monoclinic hafnia, Nb substitutional on Hf neighboring interstitial O (Nb_Hf–Oᵢ), minimum-energy configuration at every charge state by HSE06 (remark: not checked against measurements) -> ε(−2/−1) − Ev 4.24 eV, pressure coefficient of ε(-1/-2) − EV 20 meV/GPa, d[EC − ε(-1/-2)]/dP -19 meV/GPa
diamond cubic Si (Fd-3m), Au on Si's site next to interstitial vanadium (V, which isn't a vacancy), net spin 2 μB at charge +2 and 1 μB at charge +1 by HISS (remark: may be a broken-symmetry spin state; this method missed its lab check) -> ε(+1/+2) − Ev 0.18 eV, Ec − ε(+1/+2) 1.24 eV